LDA run on (110) bcc In surface, film thickness 5.4 Å (remark: doubtful) finished: density of states N(E) averaged over approximately EF ± 0.2 eV = 0.632 states/eV per atom
PBEsol run on Mg4ZnCdO6 (space group Cm, no. 8) finished: average electron effective mass = 0.30 m0
PBEsol run on (100) ordered TiGe0.5Si1.5 surface (space group C2, no. 5), film thickness 8.4 Å finished: mean nearest-neighbor separation = 2.540 Å, separation of the film's two opposite outermost atomic planes = 6.479 Å, shortest nearest-neighbor distance = 2.493 Å
r2SCAN run on (010) Cd3Se2S surface (space group Cmc21, no. 36), film thickness 7.4 Å finished: mean nearest-neighbor separation = 2.533 Å, separation of the film's two opposite outermost atomic planes = 5.553 Å, shortest nearest-neighbor distance = 2.431 Å
PBEsol0 run on (11-20) ordered Si0.5Ge0.5 surface (space group P-6m2, no. 187), film thickness: 11.7 Å, termination: H finished: calculated Eg^dir = 2.791 eV
HSE06 run on BaTiO3 (space group Cmm2), neutral Ti interstitial, under +2.4% of biaxial strain in the (110) plane, 30-atom cell (remark: doubtful: the moment doesn't fit the electron count, so bands are partly filled on this k-mesh) finished: calculated largest energy gap near the Fermi level = 2.390 eV, calculated HOMO-LUMO gap = 0.000 eV, total magnetization of the cell = 3.5 Bohr magnetons, highest spin magnetic moment among all atomic sites = 0.996 Bohr magnetons [measured: undoped BaTiO3 (tetragonal, P4mm): band gap 3.2 eV (approximate)]
HSE06@PBE run on ordered Mg0.5Zn0.5O, (010)-oriented film, thickness ≈ 11 Å, indexed as {10-10} in the underlying hexagonal cell finished: electron affinity = 3.19 eV
HSE06 run on (010) Na3In2CoO6 surface (space group C2/m, no. 12), film thickness 9.4 Å finished: E_vac − E_VBM = 5.60 eV
r2SCAN run on HfTe2 (space group P-3m1, no. 164), two-dimensional crystal, 4-layer finished: density of states N(E) averaged over approximately EF ± 0.2 eV = 0.218 states/eV per atom
EAM (force field) run on (10-10) Al2Cu surface (space group P-3m1, no. 164), film thickness 14.7 Å finished: surface energy per unit area = 1.30 J/m²
r2SCAN run on ordered Ga0.5Al0.5As (space group Cm, no. 8) finished: unit-cell edge length a = 14.89 Å, unit-cell parameter b = 4.004 Å, lattice parameter c = 6.924 Å
r2SCAN run on SnBiSbTe4 (space group R3m), sheet, 1 layer (remark: doubtful) finished: electron affinity = 4.18 eV